Calculated properties

[HSE06] B3 aluminum phosphide, interstitial Co atom: dNN(Co–P) at q = +2 = 2.36 angstrom, dNN(Co–Al) at q = +1 = 2.49 angstrom, dNN(Co–P) at q = 0 = 2.34 angstrom